Calculated properties

1. orthorhombic SnSc (Cmcm, no. 63): BEEF-vdW (remark: without LO-TO splitting) highest Γ-point phonon frequency 221 cm-1